DFT results

At the PBE level, TaTiN2 (P-6m2) shows a magnetic moment of 0.21 μB/atom.

At the PBEsol level, BaFe2HfO6 (R3) (-1.2% biaxial strain in the (0001) plane) shows a magnetic moment of 0.00 μB/atom.

At the rev-vdW-DF2 level, CrPtSe4 (P-3m1) shows a magnetic moment of 0.40 μB/atom.

At the r2SCAN level, NiAs-type CrTe (P63/mmc) (+1% biaxial strain in the (0001) plane) (remark: not the ground state) shows a magnetic moment of 0.00 μB/atom. In the lab, unstrained CrTe (P63/mmc) shows a saturation moment per atom of 1.2 μB.

At the PBE+U level, Mg2EuYNi8 (R3m) shows a magnetic moment of 0.45 μB/atom.

According to PBEsol, L12 Fe3Pd (Pm-3m) has a magnetic moment of 2.09 μB/atom.

At the r2SCAN level, Mn2CoNi (Pmmm) shows a magnetic moment of 0.32 μB/atom.

According to HSE03, Ba2RuTaO6 (P4/mmm) has a magnetic moment of 0.11 μB/atom.

At the PBE level, Ta3Cr2AlB5 (P63/mmc) shows a magnetic moment of 0.00 μB/atom.

According to RPBE, face-centered cubic nickel (spins alternating (001) planes) has a magnetic moment of 0.00 μB/atom. Experimentally, Ni (Fm-3m) has a saturation moment per atom of 0.605 μB (absolute saturation).

At the rSCAN level, TiSiCSn (Pmm2) shows a magnetic moment of 0.37 μB/atom.

According to PBE, MnFeTe2 (P-3m1) (+0.5% uniaxial strain along [0001]) has a magnetic moment of 1.24 μB/atom.

According to SCAN, TiBiFe2O6 (R3) (at 3 GPa) has a magnetic moment of 0.01 μB/atom.

According to r2SCAN, Mg3FeRh8O16 (Cm) has a magnetic moment of 0.14 μB/atom.

At the PBE+U level, Ag6Cr2MnF18 (P-3m1) shows a magnetic moment of 0.26 μB/atom.

According to r2SCAN, MnPS3 (C2/m) has a magnetic moment of 0.00 μB/atom.

According to PBEsol, MnFePt6 (Fm-3m) (remark: not the ground state) has a magnetic moment of 1.07 μB/atom.

At the PBE+D3(BJ) level, TiPtTe4 (P2/m) shows a magnetic moment of 0.04 μB/atom.

According to PBE, W5Ni4Sb4 (I4/m) has a magnetic moment of 0.00 μB/atom.

According to PBE+rVV10L, 1T-VTe2 (P-3m1) (+3% uniaxial strain along [0001], other dimensions held) has a magnetic moment of 0.25 μB/atom.

At the PBE+U level, BaYMnO4 (Pnma) shows a magnetic moment of 0.00 μB/atom.

At the PBE level, FeBi (Cmcm) (remark: not the ground state) shows a magnetic moment of 0.00 μB/atom.

According to PBEsol, CuCr2S2Te2 (Cm) (-0.75% biaxial strain in the (100) plane) has a magnetic moment of 0.73 μB/atom.

According to r2SCAN, Cs2RbFeF6 (Fm-3m) has a magnetic moment of 0.50 μB/atom.

According to SCAN, MgNiAsCl (P-6m2) (remark: doubtful) has a magnetic moment of 0.44 μB/atom.

According to optB88-vdW, Mn2Fe2Co (Cm) (+3.6% biaxial strain in the (001) plane) (remark: doubtful) has a magnetic moment of 0.29 μB/atom.

At the r2SCAN level, HgV2P4O14 (P-1) shows a magnetic moment of 0.19 μB/atom.

According to PBE, NaFeAsO4 (Pnma) (remark: not the ground state) has a magnetic moment of 0.57 μB/atom.

According to r2SCAN+rVV10, NbReS2Se2 (P-6m2) has a magnetic moment of 0.07 μB/atom.

At the revPBE level, manganese (Im-3m) (remark: not the ground state) shows a magnetic moment of 0.88 μB/atom.

At the r2SCAN level, Mn5B3O9F (Cm) shows a magnetic moment of 0.28 μB/atom.

At the HSE06 level, copper stannate (R-3) (remark: not the ground state) shows a magnetic moment of 0.00 μB/atom.